Computed values

According to ωB97X-D3(BJ), gaseous Ir(Me-amd)2⁻ (singlet, anion of: bis(N,N'-dimethylacetamidinato)iridium) (remark: more diffuse functions might bind the anion more) has an Ir(center)–N(ligand) distance of 2.093 Å, a θ_min(N–Ir–N) of 62 deg and a θ_max(N–Ir–N) of 180 deg.
At the ωB97X-D3(BJ) level, the gas-phase silylation Ir(Me-amd)(CO)2 + SiH4 → Ir(SiH3)(CO)2 + HMe-amd (HMe-amd: N,N'-dimethylacetamidine, Me-amd: N,N'-dimethylacetamidinate) shows a d(Ir-N) for the reacting bond of reactant 1 of 2.08 Å, a MBO of the reacting Ir–N bond in reactant 1 of 1.02, a first reactant's Hirshfeld charge on iridium of 0.06 e, a second reactant's reacting H–Si bond length of 1.48 Å and a second-reactant Mayer bond order for the H–Si bond that undergoes reaction of 0.96.
At the ωB97X-D3(BJ) level, gaseous Ir(Me-amd)(cod)⁻ (doublet, anion of: (1,5-cyclooctadiene)(N,N'-dimethylacetamidinato)iridium) (remark: more diffuse functions might bind the anion more; the ion is at best metastable) shows an Ir(center)–N(ligand) distance of 2.029 Å, a smallest iridium–carbon internuclear separation (central atom to ligand) of 2.079 Å, a longest centre–ligand distance r_max(Ir–C) of 2.100 Å, a bond angle ∠(N–Ir–N) of 65 deg and a N-Ir-cod angle of 148 degrees.